Calculated properties

| Crystal | Space group | System | Theory | Total energy with respect to the Imm2 configuration with 29% unlike-atom pairs [meV/atom] |
|---|---|---|---|---|
| Sn2Si5Ge7 | Imm2 | Imm2 order with 48% unlike pairs | PET-OMAD-S (machine-learned potential) | -3.622 |